HgBiSb (R3m)
functional: RPA on RPBE's orbitals, for r²SCAN+rVV10's lowest face
surface energy by the RPA: 0.24 J/m²